{"formula": "tetragonal GaBAs2", "sg": "I-42d", "xc": "r2SCAN", "bulk modulus [GPa]": 100}
{"formula": "BaSr5TiRu3SbO18", "sg": "R3", "xc": "r2SCAN", "calculated band gap [eV]": 0.4}
{"formula": "monoclinic La2Sn2O5", "sg": "P2/c", "xc": "r2SCAN+rVV10", "net moment [μB/atom]": 0.0}
{"formula": "Ni2Pd3Ag", "sg": "P4/mmm", "xc": "r2SCAN", "remark": "the magnetic order is undecided", "largest atomic moment [μB]": 1.02, "magnetisation [T]": 0.00, "size of the spin polarisation at Fermi level [%]": 0.00, "lead of parallel spins over the best other order [meV per magnetic atom]": 0.0}